First-principles data

compound & space group & case & method & remark & result \\
\hline
YbCoIn$_5$ & P4/mmm & neutral In vacancy (12-fold site), 28-atom supercell, elemental reference states & hybrid DFT (HSE06) & doubtful: it includes the strain energy of another functional's geometry & defect formation energy 1.31 eV \\
MgHg3Se4 & I-42m & Ga substituting for Hg (site 1 of 2), 1 in 12 & hybrid DFT (HSE06) & doubtful: it includes the strain energy of another functional's geometry & substitution energy -0.09 eV \\
Pd$_3$Au$_4$ & Immm & - & MACE-MPA-0 (machine-learned potential) & without LO-TO splitting & highest phonon wavenumber at q = 0 (without LO–TO splitting) 159 1/cm \\
TiVN & P2$_1$/c & (001) face, film thickness 8.6 Å & SevenNet-l3i5 (machine-learned potential) & - & specific surface energy 2.34 J m⁻² \\
V$_2$Fe$_3$Al & - & (101)-oriented slab, film thickness ~11 Å, {310}-oriented with respect to the parent cubic axes, Cu in place of the outermost Fe & DFT (r2SCAN) & doubtful: the cell isn't fully relaxed & total magnetic moment per atom 0.05 μ_B/atom \\
SrMgC4 & C2/m & - & PET-OMat-S (machine-learned potential) & - & mean atomic volume 15.6 Å^3/atom \\
ZrTi$_2$Sn$_2$Se$_{10}$ & C2/m & 2D slab, thickness of 2 layers & rev-vdW-DF2 & - & electron affinity 5.68 eV \\
PdSiGe$_2$P$_2$ & P1 & - & PET-MAD-S 1.6 (machine-learned potential) & - & mean atomic volume 18.2 Å^3/atom \\